{"formula": "P63/m Ti3Se4(10-10) on Cmc21 ZrGeTe4(010)", "xc": "r²SCAN+rVV10 with HSE06 band edges", "remark": "this method failed a lab check: a barrier's change between two metals on one substrate", "n-SBH [eV]": 0.458, "p-SBH [eV]": 0.180}
{"formula": "Mo2GaC(0001) (P63/mmc)/Zn2PN3(100) (Cmc21) Schottky contact", "xc": "r²SCAN+rVV10 with HSE06 band edges", "remark": "this method failed a lab check: a barrier's change between two metals on one substrate", "n-SBH [eV]": 1.99, "p-SBH [eV]": 2.22}